adsorbate-free Cu(111), surface Cu atom (bonded to 9 Cu, and to W of the adsorbate; 0.1 Å below the adsorbate-free surface's top heavy atom) beside reacted WO2Cl2 (split into ClO2W (on Cu) and Cl (on Cu)), surface coverage 1.14 nm⁻²; r2SCAN ΔSCF on r2SCAN+rVV10 geometries (remark: its lab check passed, but had no case like this; other products may be lower); EB(Cu 2p3/2) (EF = 0, calibrated to one experimental line): 933.09 eV; Cu 2p3/2 binding energy shift relative to the substrate peak: 0.29 eV; Cu 2p3/2 initial-state shift vs. the substrate line: 0.58 eV; Cu 2p3/2 final-state shift vs. the substrate line: -0.29 eV